decomposition of N2H4* to NH2NH* + H* on the (110) surface of molybdenum precovered with ethylbenzene at 1.1 molecules per square nanometer, 1.75 nm² cell, PhEt: ethylbenzene
functional: RPBE//rev-vdW-DF2
activation barrier from the adsorbed reactant: 0.60 eV
reverse activation barrier from the separately adsorbed products: 1.77 eV

reaction RuCp(CO)2* → RuCp(CO)* + CO* on Ru(10-15)
functional: optB88-vdW//rev-vdW-DF2
remark: the same calculation in rev-vdW-DF2 missed its lab check
activation barrier from the adsorbed reactant: 0.07 eV

the reaction Ir(CH3C(O)CC(CH3)O)* → Ir* + CH3C(O)CC(CH3)O* on Ir(111)
functional: RPBE//rev-vdW-DF2
activation barrier from the adsorbed reactant: 0.78 eV

CCHCHCHCCHC(ads) → CHCCHCHCHC(ads) + C(ads) on Rh(211)
functional: rev-vdW-DF2
remark: this method missed its lab check
activation barrier from the adsorbed reactant: 1.26 eV